DFT results

SrLaAgS3 [Pnma] / r2SCAN meta-GGA / electron m* (∥ b) 0.80 m0 / me*[100] 1.8 m0 / electron m* (∥ c) 2.5 m0